Task: estimate the r²SCAN result for BaZn₂AlSn (No. 107).
Answer: λ at the reflectance dip 720 nm and reflectance at the dip 46 %

Task: estimate the r²SCAN result for MgNiAl₅ (No. 123).
Answer: λ at the reflectance dip 390 nm and reflectance at the dip 65 %

Task: estimate the r²SCAN result for Sc₂HfAl₆ (No. 191).
Answer: λ at the reflectance dip 560 nm and reflectance at the dip 48 %

Task: estimate the r²SCAN result for Sc₂Pd₃Sn (No. 164).
Answer: λ at the reflectance dip 480 nm and reflectance at the dip 32 %

Task: estimate the r²SCAN result for SrNiGeSi₂ (No. 107).
Answer: λ at the reflectance dip 630 nm and reflectance at the dip 49 %

Task: estimate the r²SCAN+rVV10 result for Ba₂LaYSe₄ (No. 10).
Answer: λ at the reflectance dip 550 nm and reflectance at the dip 5 %

Task: estimate the r²SCAN result for Sr₂ScO₄ (No. 139).
Answer: λ at the reflectance dip 500 nm and reflectance at the dip 3 %

Task: estimate the r²SCAN result for Ag₅ZnAl₆ (No. 12).
Answer: λ at the reflectance dip 490 nm and reflectance at the dip 70 %

Q: What does r²SCAN give for Ni₂ZnAl (No. 225)?
A: The λ at the reflectance dip is 400 nm and the reflectance at the dip is 24 %.

Task: estimate the r²SCAN result for Ba2In3Ga5 (P-4m2).
Answer: λ at the reflectance dip 620 nm and reflectance at the dip 58 %

Task: estimate the r²SCAN result for Y₂Zn₃Ge (No. 69).
Answer: λ at the reflectance dip 510 nm and reflectance at the dip 41 %

Task: estimate the r²SCAN result for LaPdBeN (P4/nmm).
Answer: λ at the reflectance dip 580 nm and reflectance at the dip 32 %

Task: estimate the r²SCAN result for ZrTi₄Cu (No. 123).
Answer: λ at the reflectance dip 420 nm and reflectance at the dip 48 %

Q: What does r²SCAN give for La₇Sn (No. 225)?
A: The λ at the reflectance dip is 630 nm and the reflectance at the dip is 67 %.

Q: What does r²SCAN give for LaAu₃Al₃ (No. 59)?
A: The λ at the reflectance dip is 510 nm and the reflectance at the dip is 48 %.

Task: estimate the r²SCAN result for Y₃BiS₂ (No. 164).
Answer: λ at the reflectance dip 460 nm and reflectance at the dip 22 %

Task: estimate the r²SCAN result for Sr2LaPd2 (P4/mbm).
Answer: λ at the reflectance dip 440 nm and reflectance at the dip 42 %

Task: estimate the r²SCAN result for Sc3PtIn3Sn2 (P-62m).
Answer: λ at the reflectance dip 560 nm and reflectance at the dip 45 %

Q: What does r²SCAN give for TaPt₃ (No. 194)?
A: The λ at the reflectance dip is 590 nm and the reflectance at the dip is 50 %.

Task: estimate the r²SCAN result for Mg₂Zn₂Sn (No. 65).
Answer: λ at the reflectance dip 660 nm and reflectance at the dip 72 %

Q: What does r²SCAN give for Ce₄Rh₁₂Si (No. 229)?
A: The λ at the reflectance dip is 650 nm and the reflectance at the dip is 48 %.

Q: What does r²SCAN give for Ti₄MoCu (No. 123)?
A: The λ at the reflectance dip is 390 nm and the reflectance at the dip is 50 %.

Q: What does r²SCAN give for Sr2Ni4Sb3As (P-4m2)?
A: The λ at the reflectance dip is 440 nm and the reflectance at the dip is 30 %.

Task: estimate the r²SCAN+rVV10 result for kagome potassium vanadium antimonide.
Answer: λ at the reflectance dip 480 nm and reflectance at the dip 39 %